DFT results

Q: What does PBE0-D3(BJ) on r²SCAN+rVV10 geometries give for the reaction Hf-O + NH3 → Hf-NH2 + H-O of one molecule with one Hf-O bond in amorphous phase of HfAl2O5 (at one 1.95 Å bond picked for a low transition state, with the attacked Hf bonded to 6 O, and the leaving O to 1 Al and 1 Hf at an angle of 161° to the bond) (remark: a learned potential made the glass)?
A: The theoretical gap of the cell at Γ (before the molecule comes) is 6.58 eV and the theoretical gap of the cell at Γ (with the molecule beside it, before it reacts) is 6.35 eV.

Q: What does PBEsol on rescaled r²SCAN geometries give for a free-standing 1.34 nm thick (100) film of TaC [Fm-3m] (6 atomic layers, 300 K, current along [011]) (remark: not checked against measurements)?
A: The ballistic conductance per width (Fermi level shifted by -0.2 eV) is 16.0 G₀/nm, the ballistic conductance per width (Fermi level shifted by -0.1 eV) is 16.6 G₀/nm, the ballistic conductance per width (Fermi level shifted by +0.1 eV) is 17.3 G₀/nm and the ballistic conductance per width (Fermi level shifted by +0.2 eV) is 18.5 G₀/nm.

Q: What does ωB97M-V/SMD//B3LYP-D4 give for Si–N bond cleavage in the silicon nitride cluster model Si(NHSiH3)2(NH2)-NHSiH3 by HF with HCl in aqueous solution (3 further explicit waters, etchant at 1 mol/L, its parts already together, associative path) (remark: this method missed its lab check)?
A: The electronic energy of the reactant complex relative to the separated reactants is -99.5 kJ/mol, the electronic energy of the first transition state relative to the separated reactants (Si-F forms and H transfer) is -89.4 kJ/mol, the electronic energy of the first intermediate relative to the separated reactants (adduct) is -143.7 kJ/mol, the electronic energy of the second transition state relative to the separated reactants (H transfer) is -129.6 kJ/mol, the electronic energy of the second intermediate relative to the separated reactants (adduct) is -168.7 kJ/mol and the electronic energy of the third intermediate relative to the separated reactants (adduct) is -168.1 kJ/mol.

Q: What does r²SCAN give for Pca2₁ Hf0.5Zr0.5O2 with 6.25% Mg on cation sites, compensated by vacancies on 3.12% of O sites ((001) film at 0% biaxial strain, one quasi-random Hf15Zr15Mg2O62 cell, uniform polarization reversal through the tetragonal structure) (remark: the same calculation in r2SCAN+rVV10 missed its lab check; the tetragonal structure is distorted; real films switch at far lower fields)?
A: The intrinsic coercive field from the path's steepest slope (forward) is 10.7 MV/cm and the intrinsic coercive field from the path's steepest slope (backward) is 8.5 MV/cm.

Task: estimate the r²SCAN+rVV10 result for polar o-HfO2 co-doped on the cation sublattice with Ba (6.25%) and Nb (12.5%) (stress-free, one quasi-random Hf26Nb4Ba2O64 cell).
Answer: mean Born effective charge of Nb 6.15 e, mean Born effective charge of Hf 5.27 e, mean Born effective charge of Ba 2.88 e and mean Born effective charge of O -2.62 e

Task: estimate the DFT-LDA result for layered hexagonal (held flat) AlN with Li on 4.17% of the cation sites and Si on 8.33% of the cation sites (stress-free, one quasi-random Al42Si4Li2N48 cell) (remark: not checked against measurements).
Answer: energy relative to the wurtzite phase 186.9 meV per formula unit

Q: What does PBEsol on r²SCAN geometries give for diffusion of interstitial Zn in TiSi [Pnma] (axes b < c < a) (remark: not checked against measurements)?
A: The migration barrier (along [010]) is 2.10 eV, the migration barrier (in all three dimensions) is 2.49 eV and the solution energy at the highest saddle (against bulk Zn) is 5.72 eV.

Task: estimate the r²SCAN result for Mg on Si's site next to Si on C's site in 4H-SiC [P63mc] (4H polytype, charge +3, Cs symmetry, local vibrational mode: the 4th highest of 4, mostly of atoms other than the defect's Si, in a phonon gap) (remark: its lab check passed, but had no case like this).
Answer: harmonic wavenumber 652 cm-1 and harmonic wavenumber (³⁰Si in place of ²⁸Si at the defect's Si) 652 cm-1